Computed values

Formula	Symmetry	Case	Theory	Remark	Result
CeNiZn	P-62m, #189	(10-10) face, 5.9 Å thick	DFT-PBEsol	-	surface formation energy 1.62 J/m2
Al4CN2O	I-42m, #121	neutral antisite nitrogen on the carbon sublattice, 40 atoms/cell	r²SCAN+D4	doubtful	total spin magnetic moment of the cell 0.407 μ_B; maximum site-projected spin moment 0.003 μ_B
ordered Ge0.4Si0.6	C2/c, #15	(001) face, hydrogen-terminated film, 15.5 Å thick	DFT-r2SCAN	-	electron affinity 3.59 eV
Y8CN3	R-3m, #166	neutral missing carbon atom, 48-atom supercell, elemental reference states	TM	doubtful: it includes the strain energy of another functional's geometry	E_form 2.05 eV
L12-ordered CoPt3	-	(111) face, 11.1 Å thick	DFT-HSE06	doubtful: it includes the strain energy of another functional's geometry	surface formation energy 1.69 J/m2
HfNiRu5Zn	Amm2, #38	-	MACE-MPA-0 (machine-learned potential)	-	speed of sound (shear waves, polycrystal) 2.212 km s⁻¹; ΘD (elastic) 304.4 K
Ba6IrO2	C2/m, #12	-	DFT-HSE06	-	DOS near EF (about ±0.4 eV) 0.548 states/eV per atom
La2Ir2Au	P2/m, #10	-	DFT-r2SCAN	-	a 4.060 Å; cell length b 4.029 Å; lattice constant c 7.493 Å; D_calc 12.10 g/cm³; mean NN distance 2.801 Å; average bond length from Ir to its 7 closest atoms 2.853 Å